First-principles data

compound, space group, system, method, result
Gd6C3Cl5, C2/m, -, PBE, density 6.10 g/cm^3; atomization energy per atom 5.18 eV/atom; total DOS at the Fermi energy 0.20 per eV per atom
lithium chromium titanate, Pmc21, element: Li, r2SCAN+U, hull distance of the fully Li-depleted structure 107 meV per atom
Os6GaB3, P-6m2, -, r2SCAN, enthalpy of formation -0.1 eV/atom
NbI2BrCl, Pmmm, -, r2SCAN+rVV10, density 4.75 g/cm^3; energy above the convex hull of competing phases 43 meV per atom; atomization energy per atom 3.43 eV/atom